First-principles data

CuH₂MnO₄ [No. 6] by r2SCAN+rVV10 (remark: the magnetic order is undecided) → maximum magnetic moment on an individual atom 2.42 μB, net magnetization 0.37 T, FM stabilisation energy against the most favourable competing order -62 meV per magnetic atom
lithium vanadium iodide (Li₂VI₄) [No. 65] by r2SCAN+rVV10 → ΔEf -1.14 eV per atom
Cl₃Fe₅O₆ [No. 164] by DFT (r2SCAN) → net magnetization 0.00 μ_B/atom
K2PdI2Br4 [Imm2] by r2SCAN+rVV10 → net magnetization 0.00 μ_B/atom
Tl-1201 (Ba₂CuO₅Tl) by DFT (r2SCAN) → mass density 7.49 g cm⁻³, formation energy ΔEcp relative to the most competing phases 58 meV atom⁻¹, cohesion energy 4.40 eV per atom, electronic density of states at the Fermi level N(EF) 0.38 per eV per atom
SrFe2O4 [F-43m], transition: Curie by r2SCAN linear response, mean field → TC^MFA (linear response) 2014 K
rubidium copper cadmium sulfide (RbCuCd₃S₄) [No. 119] by DFT (r2SCAN) → net magnetization 0.00 μ_B/atom
lithium mercury molybdenum oxide (LiHgMoO₄) [No. 2] by DFT (r2SCAN) → mass density 5.45 g cm⁻³, formation energy ΔEcp relative to the most competing phases 18 meV atom⁻¹, cohesion energy 4.54 eV per atom
Lu₂In intermetallic [No. 194] by DFT (r2SCAN) → bulk modulus B 64 GPa
BrCClSc₂ [No. 156] by diffusion Monte Carlo on cohesion (with LDA's fixed nodes, against r2SCAN+rVV10) → DMC correction to the cohesive energy -0.20 eV per atom
zinc thallium arsenide (Zn₄TlAs₃) [No. 123] by r2SCAN+rVV10 → net magnetization 0.00 μ_B/atom
NaMgF₃ (sodium magnesium fluoride) [No. 63] by DFT (r2SCAN) → net magnetization 0.00 μ_B/atom
Li₅Sn intermetallic [No. 71] by DFT (r2SCAN) → net magnetization 0.00 μ_B/atom
gallium vanadium chloride (GaVCl₃) [No. 63] by r2SCAN+U+rVV10 → mass density 3.05 g cm⁻³, formation energy ΔEcp relative to the most competing phases 106 meV atom⁻¹
Lu4FeI4 [Ibam] by r2SCAN+rVV10 → ΔEf -0.92 eV per atom
Ac₄N₂S₃ [No. 12] by DFT (r2SCAN) → ΔEf -2.10 eV per atom
BrRe₃SSe₃ [No. 2] by r2SCAN+rVV10 → mass density 8.12 g cm⁻³, cohesion energy 5.10 eV per atom
CdP2O6 [P212121] by DFT (r2SCAN) → net magnetization 0.00 μ_B/atom
Ba₃Ni₂O₁₂P₂ [No. 12] by PBE0 → cell volume per atom 14.0 Å3/atom
CrVO4-type aluminum phosphate by G₀W₀@r2SCAN → smallest direct quasiparticle gap from G0W0 on top of r2SCAN 9.09 eV, difference between the direct and fundamental band gaps (G0W0 from r2SCAN) 0.10 eV
Y2CuCoO6 [P21/m] by r2SCAN+U → maximum magnetic moment on an individual atom 0.89 μB, net magnetization 0.00 T, FM stabilisation energy against the most favourable competing order -52 meV per magnetic atom
cesium silver telluride (Cs₃AgTe) [No. 156] by r2SCAN+rVV10 → ΔEf -0.64 eV per atom
Zr5Tl3 [I4/mcm] by DFT (r2SCAN) → mass density 9.64 g cm⁻³, formation energy ΔEcp relative to the most competing phases -30 meV atom⁻¹, cohesion energy 4.53 eV per atom, electronic density of states at the Fermi level N(EF) 0.60 per eV per atom
Mg(ClO4)2·4H2O [C2/m] by r2SCAN+rVV10 → calculated smallest valence-to-conduction band separation at the same k-point 6.32 eV
K2VBr4 [Cmmm] by r2SCAN+U → calculated smallest valence-to-conduction band separation at the same k-point 2.99 eV
sodium iron sulfide (Na₃Fe₂S₄) [No. 23] by DFT (r2SCAN) → ΔEf -0.99 eV per atom
hafnium aluminum nitride (Hf₃AlN) [No. 221] by DFT (PBE) → ΔEf -0.77 eV per atom
H₂O₂Pd [No. 5] by DFT (r2SCAN) → calculated VBM–CBM gap 1.77 eV
Cl₅FV₂ [No. 43] by r2SCAN+U → maximum magnetic moment on an individual atom 1.56 μB, net magnetization 0.00 T, FM stabilisation energy against the most favourable competing order -3 meV per magnetic atom
potassium nickel oxide (K₄NiO₄) [No. 137] by DFT (r2SCAN) → cell volume per atom 17.6 Å3/atom
Pd₄HgZn₂Sn intermetallic [No. 123] by DFT (r2SCAN) → cell volume per atom 15.9 Å3/atom
FeNiH [P4/mmm] by DFT (r2SCAN) → maximum magnetic moment on an individual atom 2.56 μB, net magnetization 1.63 T, Fermi-level spin polarization magnitude 28 %, FM stabilisation energy against the most favourable competing order 81 meV per magnetic atom